Computed values

PBE0-D3(BJ) predicts that the gas-phase reaction SiH3(OEt) → SiH3(OH) + C2H4 has a size of the imaginary frequency along the reaction coordinate at the transition state of 1842 cm-1, a d(C-H) of the breaking bond in the transition state of 1.335 Å, a d(O-C) of the breaking bond in the transition state of 1.975 Å and a d(O-H) of the forming bond in the transition state of 1.330 Å. PBE0-D3(BJ) predicts that the gas-phase reaction SiH2Me2 → SiMe2 + H2 has a size of the imaginary frequency along the reaction coordinate at the transition state of 978 cm-1, a shortest Si-H distance in the transition state (breaking bond) of 1.544 Å, a longest Si-H distance in the transition state (breaking bond) of 1.693 Å and a r_TS(H-H, forming) of 1.049 Å. PBE0-D3(BJ) predicts that the gas-phase reaction GeCl3(NEtMe) → GeHCl3 + MeN=CHMe has a size of the imaginary frequency along the reaction coordinate at the transition state of 893 cm-1, a d(C-H) of the breaking bond in the transition state of 1.771 Å, a d(Ge-N) of the breaking bond in the transition state of 1.922 Å and a d(Ge-H) of the forming bond in the transition state of 1.723 Å. PBE0-D3(BJ) predicts that the gas-phase reaction ZnH(NHtBu) → ZnH(NH2) + Me2C=CH2 has a size of the imaginary frequency along the reaction coordinate at the transition state of 1075 cm-1, a d(C-H) of the breaking bond in the transition state of 1.712 Å, a d(N-C) of the breaking bond in the transition state of 1.587 Å and a d(N-H) of the forming bond in the transition state of 1.135 Å. PBE0-D3(BJ) gives the gas-phase reaction Li(OMe) → LiH + HCHO a size of the imaginary frequency along the reaction coordinate at the transition state of 275 cm-1, a d(C-H) of the breaking bond in the transition state of 2.869 Å, a d(Li-O) of the breaking bond in the transition state of 1.901 Å and a d(Li-H) of the forming bond in the transition state of 1.642 Å. PBE0-D3(BJ) predicts that the gas-phase reaction BH2(OEt) → BH2(OH) + C2H4 has a size of the imaginary frequency along the reaction coordinate at the transition state of 1537 cm-1, a d(C-H) of the breaking bond in the transition state of 1.311 Å, a d(O-C) of the breaking bond in the transition state of 2.055 Å and a d(O-H) of the forming bond in the transition state of 1.351 Å. PBE0-D3(BJ) gives the gas-phase reaction Ti(C5Me5)(OiPr)3 → Ti(C5Me5)H(OiPr)2 + Me2CO a size of the imaginary frequency along the reaction coordinate at the transition state of 248 cm-1, a d(C-H) of the breaking bond in the transition state of 1.855 Å, a d(Ti-O) of the breaking bond in the transition state of 2.614 Å and a d(Ti-H) of the forming bond in the transition state of 1.763 Å. PBE0-D3(BJ) predicts that the gas-phase reaction Se(OMe)2 → SeH(OMe) + HCHO has a size of the imaginary frequency along the reaction coordinate at the transition state of 461 cm-1, a d(C-H) of the breaking bond in the transition state of 1.315 Å, a d(Se-O) of the breaking bond in the transition state of 2.204 Å and a d(Se-H) of the forming bond in the transition state of 1.775 Å. PBE0-D3(BJ) gives the gas-phase reaction Si(OMe)3(OEt) → SiH(OMe)3 + MeCHO a size of the imaginary frequency along the reaction coordinate at the transition state of 458 cm-1, a d(C-H) of the breaking bond in the transition state of 1.493 Å, a d(Si-O) of the breaking bond in the transition state of 2.165 Å and a d(Si-H) of the forming bond in the transition state of 1.574 Å. PBE0-D3(BJ) gives the gas-phase reaction WOBr4 + H2 → W(O)HBr3 + HBr a size of the imaginary frequency along the reaction coordinate at the transition state of 390 cm-1, a length of the cleaving H-H bond at the saddle point of 0.918 Å, a d(W-Br) of the breaking bond in the transition state of 2.808 Å, a d(Br-H) of the forming bond in the transition state of 1.855 Å and a d(W-H) of the forming bond in the transition state of 1.882 Å. PBE0-D3(BJ) predicts that the gas-phase reaction Cr(iPr-amd)3 + H2O → Cr(OH)(iPr-amd)2 + HiPr-amd (iPr-amd: N,N'-diisopropylacetamidinato) has a size of the imaginary frequency along the reaction coordinate at the transition state of 139 cm-1, a d(O-H) of the breaking bond in the transition state of 1.001 Å, a d(Cr-N) of the breaking bond in the transition state of 2.758 Å, a d(N-H) of the forming bond in the transition state of 1.645 Å and a d(Cr-O) of the forming bond in the transition state of 2.678 Å. PBE0-D3(BJ) predicts that the gas-phase reaction Al(tBu)3 + HF → Al(tBu)2F + isobutane has a size of the imaginary frequency along the reaction coordinate at the transition state of 284 cm-1, a d(F-H) of the breaking bond in the transition state of 1.006 Å, a d(Al-C) of the breaking bond in the transition state of 2.098 Å, a d(C-H) of the forming bond in the transition state of 1.728 Å and a d(Al-F) of the forming bond in the transition state of 2.045 Å. PBE0-D3(BJ) predicts that the gas-phase reaction InH2(OiPr) → InH + iPrOH has a size of the imaginary frequency along the reaction coordinate at the transition state of 1322 cm-1, a d(In-H) of the breaking bond in the transition state of 1.775 Å, a d(In-O) of the breaking bond in the transition state of 2.175 Å and a d(O-H) of the forming bond in the transition state of 1.498 Å. PBE0-D3(BJ) gives the gas-phase reaction SiH3(NHtBu) → SiH3(NH2) + Me2C=CH2 a size of the imaginary frequency along the reaction coordinate at the transition state of 1994 cm-1, a d(C-H) of the breaking bond in the transition state of 1.345 Å, a d(N-C) of the breaking bond in the transition state of 2.102 Å and a d(N-H) of the forming bond in the transition state of 1.384 Å. PBE0-D3(BJ) predicts that the gas-phase reaction V(NMe2)4 + H2O → V(NMe2)3(OH) + HNMe2 has a size of the imaginary frequency along the reaction coordinate at the transition state of 647 cm-1, a d(O-H) of the breaking bond in the transition state of 1.147 Å, a d(V-N) of the breaking bond in the transition state of 2.070 Å, a d(N-H) of the forming bond in the transition state of 1.346 Å and a d(V-O) of the forming bond in the transition state of 2.253 Å. PBE0-D3(BJ) gives the gas-phase reaction SiH3Me + NH3 → SiH2Me(NH2) + H2 a size of the imaginary frequency along the reaction coordinate at the transition state of 1295 cm-1, a d(N-H) of the breaking bond in the transition state of 1.185 Å, a d(Si-H) of the breaking bond in the transition state of 1.907 Å, a r_TS(H-H, forming) of 1.178 Å and a d(Si-N) of the forming bond in the transition state of 1.884 Å. PBE0-D3(BJ) predicts that the gas-phase reaction B(NEtMe)3 + H2S → B(NEtMe)2(SH) + HNEtMe has a size of the imaginary frequency along the reaction coordinate at the transition state of 128 cm-1, a d(S-H) of the breaking bond in the transition state of 2.174 Å, a d(B-N) of the breaking bond in the transition state of 1.590 Å, a d(N-H) of the forming bond in the transition state of 1.052 Å and a d(B-S) of the forming bond in the transition state of 2.747 Å. PBE0-D3(BJ) predicts that the gas-phase reaction Zn(C2H5)Br → ZnHBr + C2H4 has a size of the transition state's single imaginary frequency of 842 cm-1, a C–H distance in the transition state, breaking bond of 1.679 Å, a Zn–C distance in the transition state, breaking bond of 2.066 Å and a Zn–H distance in the transition state, forming bond of 1.663 Å. PBE0-D3(BJ) predicts that the gas-phase reaction Rh(acac)(cod) + H2 → RhH(cod) + Hacac (acac: acetylacetonato, cod: 1,5-cyclooctadiene) has a size of the imaginary frequency along the reaction coordinate at the transition state of 475 cm-1, a length of the cleaving H-H bond at the saddle point of 0.916 Å, a d(Rh-O) of the breaking bond in the transition state of 2.985 Å, a d(O-H) of the forming bond in the transition state of 1.419 Å and a d(Rh-H) of the forming bond in the transition state of 1.719 Å. PBE0-D3(BJ) predicts that the gas-phase reaction SiMe2(OMe)2 + H2O → SiMe(OH)(OMe)2 + CH4 has a size of the imaginary frequency along the reaction coordinate at the transition state of 1230 cm-1, a d(O-H) of the breaking bond in the transition state of 1.239 Å, a d(Si-C) of the breaking bond in the transition state of 2.200 Å, a d(C-H) of the forming bond in the transition state of 1.351 Å and a d(Si-O) of the forming bond in the transition state of 1.883 Å. PBE0-D3(BJ) gives the gas-phase reaction TeEt2 → TeHEt + C2H4 a size of the imaginary frequency along the reaction coordinate at the transition state of 672 cm-1, a d(C-H) of the breaking bond in the transition state of 1.311 Å, a d(Te-C) of the breaking bond in the transition state of 2.936 Å and a d(Te-H) of the forming bond in the transition state of 1.962 Å. PBE0-D3(BJ) gives the gas-phase reaction HfCl4 + H2O → HfCl3(OH) + HCl a size of the imaginary frequency along the reaction coordinate at the transition state of 430 cm-1, a d(O-H) of the breaking bond in the transition state of 1.391 Å, a d(Hf-Cl) of the breaking bond in the transition state of 2.781 Å, a d(Cl-H) of the forming bond in the transition state of 1.416 Å and a d(Hf-O) of the forming bond in the transition state of 2.010 Å. PBE0-D3(BJ) gives the gas-phase reaction Al(NMe2)3 + H2S → Al(NMe2)2(SH) + HNMe2 a size of the imaginary frequency along the reaction coordinate at the transition state of 265 cm-1, a d(S-H) of the breaking bond in the transition state of 1.446 Å, a d(Al-N) of the breaking bond in the transition state of 1.847 Å, a d(N-H) of the forming bond in the transition state of 1.717 Å and a d(Al-S) of the forming bond in the transition state of 2.631 Å. PBE0-D3(BJ) gives the gas-phase reaction Si(NHtBu)4 → Si(NH2)(NHtBu)3 + Me2C=CH2 a size of the imaginary frequency along the reaction coordinate at the transition state of 896 cm-1, a d(C-H) of the breaking bond in the transition state of 1.730 Å, a d(N-C) of the breaking bond in the transition state of 1.576 Å and a d(N-H) of the forming bond in the transition state of 1.127 Å. PBE0-D3(BJ) gives the gas-phase reaction BCl2(NiPr2) → BHCl2 + iPrN=CMe2 a size of the imaginary frequency along the reaction coordinate at the transition state of 349 cm-1, a d(C-H) of the breaking bond in the transition state of 1.837 Å, a d(B-N) of the breaking bond in the transition state of 1.579 Å and a d(B-H) of the forming bond in the transition state of 1.246 Å. PBE0-D3(BJ) predicts that the gas-phase reaction AlHMe2 + NH3 → AlHMe(NH2) + CH4 has a size of the imaginary frequency along the reaction coordinate at the transition state of 1434 cm-1, a d(N-H) of the breaking bond in the transition state of 1.338 Å, a d(Al-C) of the breaking bond in the transition state of 2.172 Å, a d(C-H) of the forming bond in the transition state of 1.424 Å and a d(Al-N) of the forming bond in the transition state of 1.915 Å. PBE0-D3(BJ) predicts that the gas-phase reaction Si(OMe)3(OiPr) → SiH(OMe)3 + Me2CO has a size of the imaginary frequency along the reaction coordinate at the transition state of 497 cm-1, a d(C-H) of the breaking bond in the transition state of 1.633 Å, a d(Si-O) of the breaking bond in the transition state of 2.024 Å and a d(Si-H) of the forming bond in the transition state of 1.579 Å. PBE0-D3(BJ) predicts that the gas-phase reaction SnMe3(OtBu) → SnMe3(OH) + Me2C=CH2 has a size of the imaginary frequency along the reaction coordinate at the transition state of 1831 cm-1, a d(C-H) of the breaking bond in the transition state of 1.399 Å, a d(O-C) of the breaking bond in the transition state of 1.886 Å and a d(O-H) of the forming bond in the transition state of 1.228 Å. PBE0-D3(BJ) gives the gas-phase reaction W(OMe)6 + H2O → W(OH)(OMe)5 + MeOH a size of the imaginary frequency along the reaction coordinate at the transition state of 705 cm-1, a d(O-H) of the breaking bond in the transition state of 1.161 Å, a d(W-O) of the breaking bond in the transition state of 2.191 Å, a d(O-H) of the forming bond in the transition state of 1.215 Å and a d(W-O) of the forming bond in the transition state of 2.215 Å. PBE0-D3(BJ) gives the gas-phase reaction Ta(NEtMe)5 + NH3 → Ta(NH2)(NEtMe)4 + HNEtMe a size of the imaginary frequency along the reaction coordinate at the transition state of 1269 cm-1, a d(N-H) of the breaking bond in the transition state of 1.249 Å, a d(Ta-N) of the breaking bond in the transition state of 2.325 Å, a d(N-H) of the forming bond in the transition state of 1.343 Å and a d(Ta-N) of the forming bond in the transition state of 2.263 Å. PBE0-D3(BJ) predicts that the gas-phase reaction SiH3(hmds) → SiH2 + SiMe3(NHSiMe3) (hmds: bis(trimethylsilyl)amido) has a size of the imaginary frequency along the reaction coordinate at the transition state of 1568 cm-1, a d(Si-H) of the breaking bond in the transition state of 1.593 Å, a d(Si-N) of the breaking bond in the transition state of 1.938 Å and a d(N-H) of the forming bond in the transition state of 1.378 Å. PBE0-D3(BJ) predicts that the gas-phase reaction MoCpMe(CO)3 + H2 → MoCpH(CO)3 + CH4 has a size of the imaginary frequency along the reaction coordinate at the transition state of 497 cm-1, a length of the cleaving H-H bond at the saddle point of 0.927 Å, a d(Mo-C) of the breaking bond in the transition state of 2.309 Å, a d(C-H) of the forming bond in the transition state of 1.612 Å and a d(Mo-H) of the forming bond in the transition state of 1.811 Å.